First-principles data

Crystal  Symmetry  Case  Functional  Remark  Result
sphalerite ZnSe  -  antimony atom occupying a selenium lattice site, charge -1, no free-carrier scattering  r2SCAN + T-matrix and Boltzmann transport  this method missed its lab check on dopants that give free carriers; the defect's scattering is probably a little low; the change in the bonds probably reaches beyond the atoms calculated  lattice thermal conductivity at 300 K (1e17 defects/cm³) 18.2 W/(m K); lattice thermal conductivity at 300 K (1e18 defects/cm³) 18.1 W/(m K); lattice thermal conductivity at 300 K (1e19 defects/cm³) 17.8 W/(m K); lattice thermal conductivity at 300 K (1e20 defects/cm³) 15.6 W/(m K); lattice thermal conductivity at 300 K (1e21 defects/cm³) 9.61 W/(m K)
zinc-blende GaAs  F-43m  Ta on Ga's site, charge +2, no free-carrier scattering, 1e20 defects/cm³  PBEsol (partly with r2SCAN force constants) + T-matrix and Boltzmann transport  the same calculation in r2SCAN missed its lab check on dopants that give free carriers; the defect's scattering is probably a little low; from a small supercell, whose images affect the defect strongly  lattice thermal conductivity at 300 K (free paths limited by boundaries to 20 nm) 4.20 W/(m K); lattice thermal conductivity at 300 K (free paths limited by boundaries to 100 nm) 7.27 W/(m K); lattice thermal conductivity at 300 K (free paths limited by boundaries to 1000 nm) 11.6 W/(m K)
B3 AlSb  -  interstitial iron atom, neutral, 2 unpaired electrons, 1e20 defects/cm³  r2SCAN + T-matrix and Boltzmann transport  this method missed its lab check; leaves out scattering by the defect's spin or reorientation  lattice thermal conductivity at 300 K (with only the defect's force-constant change, as if it had no mass) 41.1 W/(m K)
zinc-blende SiC  -  tin atom occupying a carbon lattice site, charge +3, 3 unpaired electrons, no free-carrier scattering, 1e20 defects/cm³  PBEsol (partly with r2SCAN force constants) + T-matrix and Boltzmann transport  the same calculation in r2SCAN missed its lab check on dopants that give free carriers; leaves out scattering by the defect's spin or reorientation; may not be converged in the phonon mesh; from a small supercell, whose images affect the defect strongly  lattice thermal conductivity at 300 K (with only the defect's mass change) 180 W/(m K)
wurtzite GaN  -  interstitial zinc atom, neutral, 1e20 defects/cm³  r2SCAN + T-matrix and Boltzmann transport  this method missed its lab check  lattice thermal conductivity at 300 K (perpendicular to c) 103 W/(m K); lattice thermal conductivity at 300 K (along c) 93.0 W/(m K)
wurtzite AlN  -  interstitial magnesium atom, neutral, 1e20 defects/cm³  PBEsol (partly with r2SCAN force constants) + T-matrix and Boltzmann transport  the same calculation in r2SCAN missed its lab check  lattice thermal conductivity at 300 K (perpendicular to c) 108 W/(m K); lattice thermal conductivity at 300 K (along c) 93.1 W/(m K)
c-BN  -  cobalt atom occupying a boron lattice site, neutral, 2 unpaired electrons  PBEsol (partly with r2SCAN force constants) + T-matrix and Boltzmann transport  the same calculation in r2SCAN missed its lab check; leaves out scattering by the defect's spin or reorientation; rough, as it's largely extrapolated to long waves; rough, as its electronic state depends on the k-points; the force constants are rough; sensitive to a small gap between the defect's levels  lattice thermal conductivity at 300 K (1e21 defects/cm³) 94.9 W/(m K)
sapphire (Al2O3)  -  iron atom occupying an aluminum lattice site, charge +1, 2 unpaired electrons, no free-carrier scattering, 1e20 defects/cm³, averaged over directions  HSE06 (partly with r2SCAN force constants) + T-matrix and Boltzmann transport  the same calculation in r2SCAN missed its lab check on dopants that give free carriers; the defect's scattering is probably a little low; leaves out scattering by the defect's spin or reorientation; the change in the bonds probably reaches beyond the atoms calculated  lattice thermal conductivity at 300 K (free paths limited by boundaries to 20 nm) 11.7 W/(m K); lattice thermal conductivity at 300 K (free paths limited by boundaries to 100 nm) 18.9 W/(m K); lattice thermal conductivity at 300 K (free paths limited by boundaries to 1000 nm) 27.8 W/(m K)